Task: estimate the SevenNet-l3i5 (machine-learned potential) result for a neutral Os vacancy in FeSi-type OsSi (P213) (32-atom cell, Os-rich).
Answer: formation energy 0.43 eV

Task: estimate the rev-vdW-DF2 result for a neutral Se vacancy (next to 3 W) in MoWSe4 (P-6m2) (24-atom cell, from the pure elements).
Answer: formation energy 3.09 eV